formula, symmetry, case, functional, σ_true at 1% tensile strain [GPa], σ_true at 2.5% tensile strain [GPa], σ_true at 5% tensile strain [GPa], σ_true at 7.5% tensile strain [GPa], σ_true at 10% tensile strain [GPa], σ_true at 12.5% tensile strain [GPa]
tetragonal O2Ti, I41/amd, "anatase, uniaxial-stress tensile loading along [001]", PBEsol, 1.05, 2.56, 4.99, 7.39, 9.74, 12.0
cubic ClNa, Fm-3m, "under uniaxial tension along [111], all other stress components relaxed", r²SCAN, 0.35, 0.89, 1.85, 2.78, 3.77, 4.72